DFT results

Crystal & Case & Method & Energy relative to the unstrained cell [meV/atom] & Uniaxial stress, positive in tension [GPa] \\
\hline
tetragonal BaF4Sn & +3% [110] uniaxial strain & PET-OMat-S+D3(BJ) (machine-learned potential) & 1.796 & 1.118 \\